Calculated properties

[r2SCAN+rVV10] AgMn2AlTe4 (I-4), (100) surface: surface energy = 0.77 J/m2
[DFT (r2SCAN)] 8H-SiC (P63mc), (0001) surface (remark: may be polar): surface energy = 4.27 J/m2 [measured: SiC (hexagonal, P63mc): mean surface energy = 3 J/m²]
[DFT (r2SCAN)] Cs5Au6 (P4/mmm), (110) surface: surface energy = 0.10 J/m2
[DFT (r2SCAN)] TiNb3B8 (P6/mmm), (30-31) surface: surface energy = 2.74 J/m2
[DFT-PBEsol] (107) tetragonal Y7Zn2H10 surface (#139): surface energy = 1.15 J/m2
[DFT (r2SCAN)] (103) tetragonal ZrTe surface (#109): surface energy = 1.13 J/m2
[DFT-PBEsol] (105) tetragonal Nb2Fe surface (#139): surface energy = 2.57 J/m2
[DFT (r2SCAN)] Ti4MnAl3 (P4/mmm), (110) surface: surface energy = 1.76 J/m2
[DFT (r2SCAN)] (100) tetragonal BaAgCuTiSe4 surface (#82): surface energy = 0.26 J/m2
[DFT (r2SCAN)] (010) triclinic ordered Rb3AsTe0.5Se1.5S2 surface (#2): surface energy = 0.19 J/m2
[r2SCAN+rVV10] (10-2) monoclinic Nb2VSe8S surface (#11) (remark: perhaps lowered by a distortion): surface energy = 0.25 J/m2
[DFT (r2SCAN)] orthorhombic BeSiN2 (Pna21), (320) surface (remark: may be polar): surface energy = 2.80 J/m2
[DFT (r2SCAN)] Ta2Mo2C3 (R-3m), (01-18) surface: surface energy = 2.05 J/m2
[DFT (r2SCAN)] (110) triclinic ordered Na0.5Li0.5LuN4O12 surface (#1): surface energy = 0.07 J/m2
[DFT (r2SCAN)] (11-20) hexagonal Sc3Pt2In3 surface (#189): surface energy = 1.38 J/m2
[DFT (r2SCAN)] (230) orthorhombic Li3VO4 surface (#31): surface energy = 0.56 J/m2
[DFT (r2SCAN)] (21-30) hexagonal LuRu3B2 surface (#191): surface energy = 2.41 J/m2
[DFT (r2SCAN)] (001) triclinic BeB9O13(OH)3 surface (#1): surface energy = 0.72 J/m2
[DFT (r2SCAN)] (201) tetragonal Sc2Co2In surface (#127): surface energy = 1.38 J/m2
[DFT (r2SCAN)] Mn5Rh4Pt (R-3m), (0001) surface: surface energy = 2.30 J/m2
[DFT (r2SCAN)] (112) monoclinic Co2RuBe3 surface (#12): surface energy = 2.57 J/m2
[DFT (r2SCAN)] (11-20) rhombohedral Ca3As2 surface (#167): surface energy = 0.77 J/m2
[DFT (r2SCAN)] (0001) Mn5Si3-type Cr5Si3 surface: surface energy = 1.87 J/m2
[DFT (r2SCAN)] (110) Cr3Si-type Nb3Al surface: surface energy = 2.40 J/m2
[DFT (r2SCAN)] (0001) trigonal MgB3N3Se surface (#147): surface energy = 0.06 J/m2
[r2SCAN+rVV10] (10-12) trigonal Sr2AgHgSnBi surface (#156) (remark: perhaps lowered by a distortion): surface energy = 0.75 J/m2
[DFT (r2SCAN)] (001) tetragonal Fe5SiB2 surface (#140): surface energy = 2.30 J/m2
[DFT (r2SCAN)] Cs2RbK6P3 (P-3m1), (10-11) surface (remark: perhaps lowered by a distortion): surface energy = 0.19 J/m2
[DFT (r2SCAN)] (115) orthorhombic Ni4PdPt surface (#38): surface energy = 1.92 J/m2
[DFT (r2SCAN)] (10-11) rhombohedral ZrTiVMn3 surface (#160): surface energy = 2.09 J/m2
[DFT (r2SCAN)] Nb6Mn6ZnGaSi4 (P3), (20-21) surface: surface energy = 2.33 J/m2
[DFT (r2SCAN)] MoCo (Cmme), (111) surface: surface energy = 2.62 J/m2